Computed values

## free-standing (101) slab of polar orthorhombic (Pca21) Hf0.5Zr0.5O2 with 4 cation layers, adsorbate-free, polar along c, Hf and Zr ordered in alternate layers
r²SCAN+rVV10 results
remark: the same calculation in HSE06 missed its lab check; the k-mesh can miss a band edge
E_vac − E_VBM(bulk) at the positive polar surface: 5.92 eV
depth of the bulk valence band maximum below the vacuum level of the negative polar face: 6.86 eV

## vacuum-separated ZrO2 (011) slab containing 8 cation layers and constructed from the monoclinic structure (space group P21/c), F substituted for O at 2 F per O, 3 O replaced per 38 Å² on each face
one-shot HSE06 on r²SCAN+rVV10 orbitals and geometries results
remark: this method missed its lab check; the k-mesh can miss a band edge
ionisation energy I from bulk Ev (mean of top and bottom faces): 10.37 eV

## free-standing (101)-oriented film of polar orthorhombic HfO2 (Pmn21, 6 cation layers thick), hkl for a 3.4 × 5.1 × 3.8 Å cell, adsorbate-free, P+ and P− faces assigned as cut
one-shot HSE06 on r²SCAN+rVV10 orbitals and geometries results
remark: not checked against measurements; the film left that phase as it relaxed, and what it became depends on the search; the k-mesh can miss a band edge
ionisation energy of the positively polarised face: 8.21 eV
IP on the negative side of the polarization: 8.21 eV
χ (P⁺ surface): 2.84 eV
electron affinity χ of the negatively poled surface: 2.84 eV
theoretical band gap (counting any surface states): 5.38 eV